Within EAM (force field), TiNi4Au in F-43m is found to have a shear modulus (VRH average) of 59.58 GPa, a Hill-averaged Young's modulus of 157.8 GPa, a single-crystal elastic constant C11 of 214.2 GPa, a single-crystal elastic constant C12 of 117.8 GPa, a single-crystal elastic constant C44 of 68.62 GPa and a Poisson's ratio ν_H in the Hill approximation of 0.325.
C4S6 in P2_1/c (at 6 GPa) was studied in r²SCAN+D3(BJ), where its cell parameter a equals 6.711 Å, its unit-cell parameter b equals 10.09 Å, its lattice parameter c equals 9.238 Å, its calculated density equals 2.658 g/cm^3, its mean nearest-neighbour distance equals 1.596 Å and its d_min(C–first shell) equals 1.371 Å.
TaCo6Cu in P4/mmm (+3% uniaxial strain along [001]) was studied in DFT (PBEsol), where its cell parameter a equals 3.541 Å, its lattice parameter c equals 7.278 Å, its calculated density equals 10.88 g/cm^3, its mean nearest-neighbour distance equals 2.489 Å, its d_min(Ta–first shell) equals 2.504 Å and its longest Ta bond length in the first coordination shell equals 2.594 Å.
Nb2Fe7 in C2/m (on the lattice of Hf2Fe7) was studied in DFT (PBEsol), where its magnetic moment per atom equals 1.41 μ_B/atom.
BaZn2As2 in P-3m1 (+2% biaxial strain in the (0001) plane) was studied in HSE06 hybrid DFT, where its E_onset (α = 10 μm⁻¹) equals 1.861 eV, its optical reflectivity at a wavelength of 589 nm equals 40.92 %, its refractive index at 589 nm equals 4.315, its extinction coefficient κ (λ = 589 nm) equals 0.983, its refractive index at 193 nm equals 1.347 and its extinction coefficient κ (λ = 193 nm) equals 2.352.
Ti4CoGa3 in Pmm2 was studied in PET-OMat-S (machine-learned potential), where its shear modulus (VRH average) equals 58.84 GPa, its Hill-averaged Young's modulus equals 152.2 GPa, its Poisson's ratio ν_H in the Hill approximation equals 0.293, its polycrystalline longitudinal elastic wave velocity v_l equals 5.725 km/s, its v_t (polycrystal) equals 3.098 km/s and its elastic Debye temperature θ_D equals 412.3 K.
Within EAM (force field), Co3Ag4Cu5 in P3m1 is found to have a volume of 13.7 Å³/atom.
Within DFT (PBEsol), K2LaSbTe3S in Pm (remark: doubtful) is found to have an average electron effective mass of 0.23 m₀.
ZrCoGe in Pnma (+0.5% biaxial strain in the (001) plane) was studied in DFT (PBEsol), where its volume equals 15.1 Å³/atom.
TaWS5 in C2/c was studied in DFT (PBEsol), where its volume equals 21.0 Å³/atom.
ordered ScGa2Al0.5In0.5O6 in C2 (+1% uniaxial strain along [100]) was studied in r2SCAN meta-GGA, where its longest Ga bond length in the first coordination shell equals 1.896 Å and its average strain perpendicular to the loading direction equals -0.302 %.
Sn6Si3C in I-4m2 was studied in HSE06 hybrid DFT, where its theoretical energy band gap equals 0.00 eV.
C6H12N3OP in R3m was studied in HISS+SOC, where its theoretical direct gap E_g,dir equals 6.370 eV.
Within B3LYP, Cs2InBiBr6 in Fm-3m (+2% biaxial strain in the (001) plane) is found to have a theoretical energy band gap of 2.04 eV.
Ruddlesden–Popper K2SrTa2O7 was studied in DFT (PBEsol), where its formation energy from the elements equals -2.84 eV per atom.
MnNi2Zn in R-3m (on the lattice of MnIr2Zn) was studied in r2SCAN meta-GGA, where its mean density of states in a window of roughly ±0.4 eV centred on E_F equals 0.577 states/eV per atom, its spin polarization near E_F equals -3.03 % and its largest atomic spin magnetic moment equals 4.016 μ_B.
Within r²SCAN+SOC, SrAuSi2 in Cmcm is found to have a theoretical energy band gap of 0.00 eV.
Within HSE06 hybrid DFT, TiV4Nb in F-43m is found to have a theoretical energy band gap of 0.00 eV.
Within PET-OMAD-S (machine-learned potential), GeSi13 in Cm (+1.6% uniaxial strain along [010]) is found to have an elastic strain energy of 1.926 meV/atom and a σ_uniaxial (tensile > 0) of 1.921 GPa.
Within HSE12, SrPb5Se6 in C2/m (on the lattice of SrCa5Se6) is found to have a theoretical energy band gap of 1.31 eV.
Within r2SCAN meta-GGA, Ba2LuWO6 in P4/mmm (-2% uniaxial strain along [100]) is found to have a volume of 14.5 Å³/atom.
Within r²SCAN+D3(BJ), In6Te2Se3S in P3m1 is found to have a volume of 31.0 Å³/atom.
InSH in Pm was studied in r²SCAN+D3(BJ), where its formation energy from the elements equals -0.49 eV per atom.
Ga6PAs5 in R3 was studied in r2SCAN meta-GGA, where its E_onset (α = 10 μm⁻¹) equals 2.438 eV, its optical reflectivity at a wavelength of 589 nm equals 34.03 %, its refractive index at 589 nm equals 3.790, its extinction coefficient κ (λ = 589 nm) equals 0.197, its refractive index at 193 nm equals 1.379 and its extinction coefficient κ (λ = 193 nm) equals 2.907.